Simulation summary

- initially unpassivated TiN(100) with iodine adsorbed to an areal density of 8.4 atoms/nm², removal of one surface atom as TiI(g), 0.71 nm² slab cell: RPBE//r2SCAN+rVV10 (remark: not checked against measurements; an upper bound) energy required for removal at the least strongly held site found, any ligands being taken from the surface 5.50 eV
- Si$_{40}$C$_{44}$H$_{60}$ model of a-SiC:H at 42 at% H, reaction Si-Si + HBr → Si-Br + H-Si of one molecule with one Si-Si bond, at one 2.39 Å bond picked as typical, with the attacked Si bonded to 1 H, 2 C and 1 Si, and the leaving Si to 2 C and 2 Si at angles of 95°, 115° and 130° to the bond, in the product: r2SCAN+rVV10 (remark: the glass is a bond-switching model) attacked-Si Bader charge 2.65 e, Bader charge on the leaving Si atom 2.14 e, net Bader charge on the reacting molecule's Br -0.66 e, net atomic charge of the transferred H from Bader analysis -0.68 e
- transition state of the gas-phase ligand exchange Ir(cod)Cp + Al(CH3)3 → Ir(CH3)(cod) + Al(CH3)2Cp, singlet path; cod: 1,5-cyclooctadiene: ωB97X-D3(BJ) imaginary frequency ν‡ (absolute value) 72 cm⁻¹, length of the extra iridium-aluminum bond connecting the two reaction partners 2.37 Å, Mayer bond order of the additional Ir–Al bond between the two reactants 0.64, Σq_Hirshfeld (atoms of reactant 1) 0.07 e
- orthorhombic TiSi$_{2}$ (titanium disilicide) (space group Fddd), C54 structure, axes b < a < c, uniaxial compression along [100], other stresses relaxed: r²SCAN (remark: past the first instability in r2SCAN) transverse strain perpendicular to the loading direction and to [010] at 12% compressive strain 1.3 %, transverse strain perpendicular to the loading direction and to [010] at 14% compressive strain 1.9 %, transverse strain perpendicular to the loading direction and to [010] at 14.8% compressive strain 2.6 %, transverse strain perpendicular to the loading direction and to [010] at 15% compressive strain 3.0 %
- gaseous VI, name: vanadium monoiodide: binary-encounter-Bethe (BEB) theory on Hartree-Fock orbitals with an ωB97M-V threshold (remark: not checked against measurements; its ionization threshold is unsure) total ionisation cross section σ$_{ion}$ for 50 eV electrons 11.5 Å², total ionisation cross section σ$_{ion}$ for 70 eV electrons 11.2 Å², total ionisation cross section σ$_{ion}$ for 100 eV electrons 10.3 Å², total ionisation cross section σ$_{ion}$ for 200 eV electrons 7.73 Å², total ionisation cross section σ$_{ion}$ for 500 eV electrons 4.43 Å², total ionisation cross section σ$_{ion}$ for 1000 eV electrons 2.67 Å²
- the aqueous cleavage of the Ti-O bond of TiF3-OTi(OH)3 (a cluster model of TiO2) by F⁻, 3 further explicit waters, etchant at 1 mol/L, a path on which the metal first binds the new group: ωB97M-V/C-PCM//B3LYP-D4 (remark: this method missed its lab check; the metal has fewer neighbors than in many solids, so may react far more easily than its film; the metal may hold too few waters; ωB97M-V's barriers on metals are below measured ones; forms with a further bridge, which can be much lower, were left out) largest free energy barrier at 25 °C measured from the reactants or any preceding minimum 64.4 kJ mol⁻¹, log10 of the Eyring rate constant per bond (s⁻¹) at 25 °C and 1 M etchant 1.5
- O_i near the a-HfO$_{2}$/a-Al$_{2}$O$_{3}$ interface, 5.8 Å from interface 1 in a-HfO$_{2}$, coordinated by 3 Hf and 1 O in the +2 charge state and by 4 Hf in the -2 charge state: HSE06 (remark: one site in one model; includes a wider rearrangement of the stack; the defect moves or rebonds away from this site; not converged with the cell's size; its depth differs with its charge; this method missed its lab check; includes rebonding) configuration coordinate displacement ΔQ for the 0/-2 transition 32.2 amu^½ Å
- Ir_i in amorphous Ta$_{2}$O$_{5}$, total charge +2, E$_{F}$ halfway between the band edges, sample mean over cells with the metal at each cell's lowest-energy site: HSE06 on r2SCAN geometries (remark: not checked against measurements; a learned potential made the glass) solution energy (atomic Ir reference) -4.68 eV
- amorphous In-Ga oxide (In:Ga = 1:2), O atom (of a hydroxyl; neighbours Ga at 1.90 Å (which has 4 O), Ga at 1.95 Å (5 O); H at 1.002 Å; 1.0 Å from the defect) at interstitial H (charge +1; as a hydroxyl; nearest metals Ga at 2.2 Å, Ga at 2.4 Å, Ga at 2.5 Å, In at 2.9 Å and Ga at 3.3 Å): LAK ΔSCF on r2SCAN geometries (remark: a learned potential made the glass; without the cell's charged background, about 0.2 eV higher per unit of positive charge) O 1s chemical shift in binding energy, referenced to the average of all O sites in the defect-free film 1.55 eV
- cubic Rh (rhodium) (space group Fm$\bar{3}$m), Ti_Rh-N_i pair, supercell of 108 sites, pair distance 4.26 Å, 1 shared host neighbour, N with 6 neighbouring Rh: RPBE on rescaled r2SCAN geometries (remark: not checked against measurements; the interaction reaches far, so further shells and periodic images may matter) binding energy E$_{b}$ (positive values indicate an attractive interaction) 0.077 eV
- wurtzite aluminum nitride, substitutional gallium impurity at the aluminum site paired with a nitrogen vacancy, total magnetization (μB): 1 for q = 0, 0 for q = -1, metastable minimum for q = 0: HSE06 (remark: such energies were too low in their lab check) vertical emission energy for radiative capture of an electron by the defect in charge state 0 0.36 eV, vertical photoionization energy for electron emission from charge state -1 1.93 eV, vertical emission energy for radiative capture of a hole by the defect in charge state -1 3.67 eV, vertical valence-band-to-defect transition energy, initial charge 0 5.23 eV
- InP (F-43m) with Mn on 3.12% of the In sites (6.1×10²⁰ cm⁻³), periodic array of neutral dopants, at the undoped r2SCAN+rVV10 lattice, site symmetry -43m, no spin-orbit coupling: LAK on r2SCAN geometries (remark: not checked against measurements; one dopant per cell can't show mixed charge states) free-hole-to-acceptor ratio p/N$_{A}$ 1
- MFM capacitor at V = 0 (film: Pca21 Hf$_{0.5}$Zr$_{0.5}$O$_{2}$ (001), both electrodes: TiN (111) with Ti termination), monodomain ordered-alloy film 8 cation layers thick, rock-salt TiN strained into registry with it, atomically sharp interfaces, cubic fluorite taken as zero polarization, H added to the top interface at 1/2 per outermost cation, P$_{down}$ state (away from the top electrode): r2SCAN+rVV10 (remark: the same calculation in HSE06 missed its lab check; the film became distorted at an interface) Φ$_{n}$ (P pointing away from the interface) 1.00 eV, electron injection barrier at the electrode to which the polarization points 0.41 eV, hole injection barrier at the electrode from which the polarization points away 3.57 eV, E$_{F}$ − E$_{V}$ at the interface that the polarisation points towards 4.17 eV
- an extra La atom in amorphous La2Si2O7, charge +3, Fermi level at mid-gap, mean over cells' lowest sites: PBEsol on r2SCAN geometries (remark: not checked against measurements; a learned potential made the glass) E$_{sol}$ (ref. bulk La) -4.50 eV, solution energy (atomic La reference) -9.25 eV
- layer of atomic F on the Si-terminated tetragonal MoSi2(112) surface, 9.7 × 10¹⁴ F atoms/cm²: BEEF-vdW on rescaled rev-vdW-DF2 geometries (remark: the same calculation in rev-vdW-DF2 missed its lab check on pure metals) mean adsorption energy per F atom, F taken from gaseous HF minus ½ H$_{2}$, negative if exothermic -1.16 eV
- reaction SiH3N(CH3)2* → SiH2N(CH3)2* + H* on Si-terminated PtSi(011) (axes b < a < c) precovered with 3.8 CH3 per nm², slab cell with a surface area of 1.58 nm²: rev-vdW-DF2 (remark: this method missed its lab check on clean surfaces' barriers; any barrier to entering the layer is left out) TS energy vs. gas-phase reactant -0.64 eV
- amorphous In-Ga-Zn-O (In:Ga:Zn = 1:3:6), O atom (of those within 4 Å) whose 1s level changes most at an O vacancy (charge 0): r²SCAN (remark: such values missed their lab check; a learned potential made the glass; some sites may ionize in a larger cell; some sites include a lasting rearrangement of the glass) 9-site mean of the magnitude of C_Q = eQV_zz/h for O-17 bound to 1 Ga and 3 Zn 2.98 MHz, mean magnitude of the nuclear quadrupole coupling constant C_Q of ¹⁷O over the 5 sites bonded to 1 In, 1 Ga and 2 Zn 2.61 MHz, 3-site mean of the magnitude of C_Q = eQV_zz/h for O-17 bound to 1 In and 3 Zn 3.39 MHz
- CO loss from Ru(CO)$_{5}$* to give Ru(CO)$_{4}$* and CO* on Ru(0001) with a pre-existing adlayer of 7.5 CO per nm², slab cell with a surface area of 1.59 nm²: harmonic transition-state theory on optB88-vdW//rev-vdW-DF2 (remark: the same calculation in rev-vdW-DF2 missed its lab check on clean surfaces' barriers; a ligand is bound by another atom than usual; an adsorbed state may be short-lived; the saddle has no imaginary mode on a rigid slab; may be too fast, as any rise to the separated fragments isn't counted) log10(k$_{1}$/s⁻¹), forward step, T = 200 °C 10.3, log10(k$_{1}$/s⁻¹), forward step, T = 300 °C 11.0, log10(k$_{1}$/s⁻¹), forward step, T = 400 °C 11.4
- amorphous In-Ga-Zn oxide (In:Ga:Zn = 3:1:1), In atom (bonded to 5 O and 1 H; to 6 O without the defect; 1.85 Å from the defect) at an O vacancy with one H 2.9 Å away (charge -1; as H on metal; the missing O was bonded to 2 In, 1 Ga and 1 Zn; the metals nearest to the vacant site are In at 1.4 Å, Ga at 1.7 Å, In at 2.5 Å, Zn at 2.5 Å and In at 3.6 Å): r²SCAN (remark: not checked against measurements; a learned potential made the glass; metals trap two of the electrons, and in HSE06 such forms are almost never as stable as charge +1; without the cell's charged background, about 0.2 eV higher per unit of positive charge; with the core hole its sign may differ) initial-state ΔBE(In 1s) vs. the In mean in the defect-free film -0.14 eV, initial-state In 1s core-level binding energy shift relative to the same atom in the defect-free structure -0.06 eV
- InP (F-43m) with Sb on 3.12% of the P sites (6.1×10²⁰ cm⁻³), periodic array of neutral dopants, at the undoped r2SCAN+rVV10 lattice, no spin-orbit coupling: r²SCAN (remark: the same calculation in HSE06 missed its lab check) calculated dopant-induced band-gap change ΔE$_{g}$ between host-derived band edges -0.035 eV
- Si$_{32}$C$_{16}$O$_{48}$H$_{32}$ supercell representing OSG (SiCOH) with one CH$_{2}$ bridge per three oxygen bridges, reaction Si-C + H2S → Si-SH + H-C of one molecule with one Si-C bond, pre-reaction complex at one 1.87 Å Si–C bond chosen for a low-energy transition state, attacked Si bonded to 2 O and 2 C, leaving C bonded to 2 H and 2 Si at 109°, 110° and 111° to that bond: r2SCAN+rVV10 (remark: the glass is a bond-switching model) attacked-Si Bader charge 3.03 e, Bader charge on the leaving C atom -1.45 e, net Bader charge on the reacting molecule's S 0.03 e, net atomic charge of the transferred H from Bader analysis -0.01 e
- hexagonal TaSi$_{2}$ (tantalum disilicide) (space group P6$_{2}$22), antimony interstitial: RPBE on r2SCAN geometries (remark: not checked against measurements; it pushes an atom of Si off its site) dissolution energy of Sb, referenced to bulk Sb 5.72 eV
- HfS$_{2}$ (P-3m1) with 2.08% Re substitution for Hf (3.1×10²⁰ cm⁻³), periodically doped bulk layered solid, neutral dopants, cell held at the pristine r2SCAN+rVV10 size and shape, no spin-orbit interaction: r2SCAN on r2SCAN+rVV10 geometries (remark: not checked against measurements; the conduction band edge is ill-defined) doping-induced shift of the lowest level of the split conduction band edge (minority spin) -0.139 eV, spectral weight of the lowest level of the split conduction band edge (minority spin) 45 %, energy shift on doping of the second-lowest component of the split conduction band minimum in the minority-spin channel 0.051 eV, minority-spin spectral weight carried by the second-lowest level arising from the splitting of the conduction band minimum (CBM) 49 %
- 4H-silicon carbide, carbon on the silicon site paired with carbon on the silicon site, 4H polytype, charge +1, spin 1/2, on the quasi-cubic site of Si and the quasi-cubic site of Si, about C1 symmetry, nucleus: Si with 4 C at 1.87 to 1.90 Å, 1.9 Å from the atom with the most spin: HSE06 (remark: the isotropic part lacks core polarization) ²⁹Si isotropic hyperfine coupling constant 34.4 MHz, silicon-29 dipolar hyperfine coupling constant (A∥ − A$_{iso}$)/2 0.85 MHz
- the gas-phase protolysis Mo(N(CH3)2)4 + (CH3)2NNH2 → Mo(CH3N(CH3)NH)(N(CH3)2)3 + HN(CH3)2: transition-state theory with Eckart tunneling on ωB97M-V//ωB97X-D3(BJ) (remark: this method missed its lab check on rates; part of the path wasn't followed, so the barrier may be higher) log10(k$_{∞}$/cm³ molecule⁻¹ s⁻¹) at 100 °C -24.4, log10(k$_{∞}$/cm³ molecule⁻¹ s⁻¹) at 200 °C -22.7, log10(k$_{∞}$/cm³ molecule⁻¹ s⁻¹) at 300 °C -21.5, log10(k$_{∞}$/cm³ molecule⁻¹ s⁻¹) at 400 °C -20.6
- amorphous In-Ga oxide (In:Ga = 2:1), In atom (bonded to 5 O; 2.52 Å from the defect) at interstitial H (charge -1; as H on metal; nearest metals Ga at 1.6 Å, In at 2.5 Å, In at 2.8 Å, In at 3.0 Å and Ga at 3.2 Å): r²SCAN (remark: such values missed their lab check, which had only other elements; a learned potential made the glass; usually not the lowest form at this charge) ¹¹⁵In quadrupolar coupling constant C_Q 170 MHz, electric-field-gradient (EFG) asymmetry η 0.15
- HfZrO4 (space group Pc), La on Hf's site next to Ta on Hf's site, polar orthorhombic phase, Hf and Zr in alternate (001) planes, charge +1, spin 1/2, about C1 symmetry, nucleus: O with 2 Hf at 2.03 to 2.15 Å and 1 Zr at 2.16 Å, 4.55 Å from the atom with the most spin: r2SCAN on HSE06 geometries (remark: a lower, rearranged state exists) e²qQ/h for ¹⁷O 1.24 MHz, Voronoi spin population of the atom 0.033 electrons
- cubic Y2O3 (space group Ia-3), Al on Y's site next to N on O's site, charge +3, on the Y site with 6 O at 2.25 to 2.33 Å: r²SCAN (remark: such values missed their lab check) initial-state shift in O 1s core-electron binding energy (ΔCEBE) from its perfect-crystal value, for a single atom 3.9 Å from the defect center 0.88 eV, initial-state shift in O 1s core-electron binding energy (ΔCEBE) from its perfect-crystal value, for a single atom 4.1 Å from the defect center 0.92 eV
- cubic RuSi (ruthenium monosilicide) (space group Pm$\bar{3}$m), tensile loading in the [210] direction, uniaxial stress state: PBEsol (remark: the same calculation in r2SCAN missed its lab check; in r2SCAN an instability sets in before the peak) ideal tensile strength (first maximum of the true stress) 29.4 GPa
- O on Te's site beside O on Te's site across the layer in free-standing monolayer 2H-MoTe2: r2SCAN+rVV10 thermodynamically stable charge state with the Fermi level at mid-gap 0.00 e
- amorphous In-Zn oxide (In:Zn = 1:2), Zn atom (bonded to 4 O; 2.64 Å from the defect) at interstitial H (charge +1; as a hydroxyl; nearest metals Zn at 2.4 Å, Zn at 2.5 Å, Zn at 2.5 Å, In at 2.6 Å and Zn at 2.6 Å): r²SCAN (remark: not checked against measurements; a learned potential made the glass; without the cell's charged background, about 0.2 eV higher per unit of positive charge; with the core hole its sign may differ) initial-state ΔBE(Zn 1s) vs. the Zn mean in the defect-free film 0.02 eV, initial-state Zn 1s core-level binding energy shift relative to the same atom in the defect-free structure 0.12 eV
- amorphous In-Ga-Zn-O (In:Ga:Zn = 3:2:1), In atom (bonded to 6 O; 3.81 Å from the defect) at an O vacancy holding two H (charge 0; as two H on metals; the missing O was bonded to 2 In, 1 Ga and 1 Zn; nearest metals Zn at 1.7 Å, Ga at 2.0 Å, In at 2.8 Å, In at 2.8 Å and In at 3.2 Å): r²SCAN (remark: not checked against measurements; a learned potential made the glass; includes a lasting rearrangement of the glass; with the core hole its sign may differ) initial-state ΔBE(In 1s) vs. the In mean in the defect-free film -0.18 eV, initial-state In 1s core-level binding energy shift relative to the same atom in the defect-free structure -0.14 eV